Simulation summary

Within a collision-limit estimate on r2SCAN-D4//PBE0-D3(BJ), the gas-phase reaction YFCl2 → YCl2 + F (remark: not checked against measurements) is found to have a log10(k∞,max/s⁻¹) at 200 °C of -55.9, a log10(k∞,max/s⁻¹) at 300 °C of -43.2 and a log10(k∞,max/s⁻¹) at 400 °C of -34.3.
The F–vacancy complex in Ni [Fm-3m] (FM order, CN(F–Ni) = 9) was studied in RPBE, where its q_Bader(F) equals -0.70 e, its volume of the F atom's Bader basin equals 9.5 Å^3, its magnetic moment on the F atom equals 0.05 μB and its net magnetic moment change vs. the perfect lattice equals -0.1 μB.